Q: What does r²SCAN+rVV10 give for orthorhombic LuTeAt (space group Pmmn, No. 59)?
A: The average net Bader charge per Lu atom is 1.82 e, the average net Bader charge per Te atom is -1.22 e and the average net Bader charge per At atom is -0.61 e.

Q: What does r2SCAN give for La2MgIn (space group P4/mmm)?
A: The average net Bader charge per La atom is 0.96 e, the average net Bader charge per Mg atom is -0.32 e and the average net Bader charge per In atom is -1.61 e.

Q: What does r2SCAN give for orthorhombic LiYAc2S5 (space group Cmc2_1, No. 36)?
A: The average net Bader charge per Li atom is 0.88 e, the average net Bader charge per Y atom is 2.02 e, the average net Bader charge per Ac atom is 2.08 e and the average net Bader charge per S atom is -1.41 e.

Q: What does r2SCAN give for tetragonal CaRuAl4Si2 (space group P4/mmm, No. 123)?
A: The average net Bader charge per Ca atom is 1.39 e, the average net Bader charge per Ru atom is -4.34 e, the average net Bader charge per Al atom is 1.74 e and the average net Bader charge per Si atom is -2.00 e.

Q: What does r2SCAN give for monoclinic Ni8GaGe2 (space group C2/m, No. 12)?
A: The average net Bader charge per Ni atom is -0.09 e, the average net Bader charge per Ga atom is 0.39 e and the average net Bader charge per Ge atom is 0.17 e.

Task: estimate the r²SCAN+rVV10 result for trigonal BaTi8S16 (space group P-3m1, No. 164).
Answer: average net Bader charge per Ba atom 1.58 e, average net Bader charge per Ti atom 1.83 e and average net Bader charge per S atom -1.01 e

Q: What does r²SCAN+rVV10 give for monoclinic K2NaPmBr6 (space group P2_1/c, No. 14)?
A: The average net Bader charge per K atom is 0.86 e, the average net Bader charge per Na atom is 0.88 e, the average net Bader charge per Pm atom is 2.04 e and the average net Bader charge per Br atom is -0.77 e.

Q: What does r2SCAN give for tetragonal CaRhPtGa2 (space group I-4m2, No. 119)?
A: The average net Bader charge per Ca atom is 1.44 e, the average net Bader charge per Rh atom is -0.65 e, the average net Bader charge per Pt atom is -1.11 e and the average net Bader charge per Ga atom is 0.16 e.

Q: What does r2SCAN give for orthorhombic YRuSi2 (space group Pnma, No. 62)?
A: The average net Bader charge per Y atom is 1.67 e, the average net Bader charge per Ru atom is -1.15 e and the average net Bader charge per Si atom is -0.26 e.

Task: estimate the r²SCAN+rVV10 result for cubic Cs4HF3 (space group Pm-3m, No. 221).
Answer: average net Bader charge per Cs atom 0.85 e, average net Bader charge per H atom -0.74 e and average net Bader charge per F atom -0.89 e

Task: estimate the r²SCAN+rVV10 result for Sr2OIBr (space group C2/m).
Answer: average net Bader charge per Sr atom 1.55 e, average net Bader charge per O atom -1.49 e, average net Bader charge per I atom -0.80 e and average net Bader charge per Br atom -0.81 e

Task: estimate the r2SCAN result for tetragonal Y2MnGa8 (space group P4/mmm, No. 123).
Answer: average net Bader charge per Y atom 1.50 e, average net Bader charge per Mn atom 0.15 e and average net Bader charge per Ga atom -0.39 e

Q: What does r2SCAN give for Zr5O2N5 (space group C2/m)?
A: The average net Bader charge per Zr atom is 2.33 e, the average net Bader charge per O atom is -1.40 e and the average net Bader charge per N atom is -1.77 e.

Q: What does r2SCAN give for monoclinic Zr2Nb4Ga3C3 (space group C2/c, No. 15)?
A: The average net Bader charge per Zr atom is 1.62 e, the average net Bader charge per Nb atom is 1.26 e, the average net Bader charge per Ga atom is -0.82 e and the average net Bader charge per C atom is -1.94 e.

Q: What does r2SCAN give for orthorhombic Ca2NiSi (space group Amm2, No. 38)?
A: The average net Bader charge per Ca atom is 1.33 e, the average net Bader charge per Ni atom is -1.37 e and the average net Bader charge per Si atom is -1.28 e.

Q: What does r2SCAN give for rhombohedral Mg2Ga3CrS8 (space group R-3m, No. 166)?
A: The average net Bader charge per Mg atom is 1.67 e, the average net Bader charge per Ga atom is 1.41 e, the average net Bader charge per Cr atom is 1.45 e and the average net Bader charge per S atom is -1.13 e.